First-principles data

r²SCAN+rVV10 on rescaled rev-vdW-DF2 geometries predicts that Mo in place of one Ti atom in the top plane of the Si/Ti-terminated C54-TiSi2(131) surface (axes a < b < c) (remark: the same calculation in rev-vdW-DF2 missed its lab check on pure metals) has an E_sub (Mo replacing Ti, solid Mo and Ti as references) of 0.69 eV and an E_seg (vs. equivalent site 4.6 Å deep, negative when this site is preferred) of 0.51 eV.

RPBE on rescaled rev-vdW-DF2 geometries predicts that In in place of one Si atom in the top plane of the Mo/Si-terminated tetragonal MoSi2(110) surface (In relaxes off the site) (remark: the same calculation in rev-vdW-DF2 missed its lab check on pure metals) has a substitution energy E_sub with InH3 gas minus 3/2 H2 as the In reservoir and solid Si as the Si reservoir of -1.24 eV and an E_seg (vs. equivalent site 4.5 Å deep, negative when this site is preferred) of -2.01 eV.

RPBE on rescaled rev-vdW-DF2 geometries predicts that Mg in place of one Si atom in the top plane of the Si/Ti-terminated TiSi(210) surface (axes b < c < a) (remark: the same calculation in rev-vdW-DF2 missed its lab check on pure metals) has an E_sub (Mg replacing Si, solid Mg and Si as references) of 2.06 eV and an E_seg (vs. equivalent site 5.0 Å deep, negative when this site is preferred) of -0.55 eV.